LDA (VWN) gives Zr3VRu4 (Im-3m) (remark: doubtful: it includes the strain energy of another functional's geometry) a ΔE<sub>mix</sub> vs. Pm-3m VRu and Pm-3m ZrRu of 92.68 meV atom⁻¹.